{"compound": "LaThP₂", "space_group": "R3̄m", "method": "r²SCAN", "magnetization M [Bohr magnetons per atom]": 0.00}
{"compound": "AgO", "space_group": "I4₁/a", "method": "r²SCAN", "magnetization M [Bohr magnetons per atom]": 0.00}
{"compound": "CsNaH₂S₂", "space_group": "I4/m", "method": "r²SCAN", "volume per atom [Å3/atom]": 23.4}
{"compound": "Rb2Cd2O3", "space_group": "P21/c", "method": "r²SCAN", "mass density [g cm⁻³]": 5.42, "energy above the lowest-energy combination of other phases [meV atom⁻¹]": -7, "cohesive energy per atom [eV/atom]": 2.99}
{"compound": "K₃Nb₃O₆(BO₃)₂", "space_group": "P6̄2m", "method": "HSE", "theoretical bandgap [eV]": 3.49}
{"compound": "Ca₂InN", "space_group": "Cmcm", "lab value": "Ca2InN (orthorhombic): density = 3.915 g/cm³ (single crystal, 160 K, X-ray density from lattice parameters)", "method": "r²SCAN+rVV10", "mass density [g cm⁻³]": 4.01, "cohesive energy per atom [eV/atom]": 3.84, "density of states at the Fermi energy [per eV per atom]": 0.283}
{"compound": "YAu2ScO4", "space_group": "P2/m", "method": "HSE", "theoretical lowest direct bandgap [eV]": 3.01}
{"compound": "rock salt ScBi", "method": "PBEsol, at 300 K with vibrations", "vibrationally corrected PBEsol equilibrium volume at 300 K [Å3/atom]": 26.50}
{"compound": "TiPtAl", "space_group": "P63/mmc", "method": "r²SCAN", "magnetization M [Bohr magnetons per atom]": 0.00}
{"compound": "SbS₃F₅", "space_group": "P1", "method": "HSE", "theoretical lowest direct bandgap [eV]": 1.27}
{"compound": "Rb₂Li₆Pd", "space_group": "Fm3̄m", "method": "r²SCAN", "volume per atom [Å3/atom]": 32.2}
{"compound": "VGaAl₂", "space_group": "I4̄m2", "method": "r²SCAN", "magnetization M [Bohr magnetons per atom]": 0.00}
{"compound": "ZnPt₃O₆", "space_group": "Cmmm", "method": "r²SCAN", "theoretical bandgap [eV]": 0.55}
{"compound": "LiPdH", "space_group": "P4/mmm", "method": "r²SCAN", "volume per atom [Å3/atom]": 10.0}
{"compound": "CdAu2O4", "space_group": "I41/a", "system": "temperature: 300", "method": "Boltzmann equation in r²SCAN", "κl,avg at T = 300 K (r²SCAN) [W/m-K]": 6.98}
{"compound": "Cu₃Sb", "space_group": "Fm3̄m", "method": "r²SCAN", "width of the spectral range with hyperbolic behavior [eV]": 0.00, "chroma": 1, "CIE 1976 lightness (L*)": 86, "CIE a*": -1, "CIE b*": -1, "minimum ħω_p over polarizations [eV]": 4.77}